| Compound | Symmetry | System | Theory | Remark | Defect formation energy [eV] |
|---|---|---|---|---|---|
| Ga8RhSc2 | No. 65 | neutral gallium vacancy (site 3 of 3), pure-element reservoirs, 33-atom supercell | r2SCAN-L | doubtful: it includes the strain energy of another functional's geometry | 0.97 |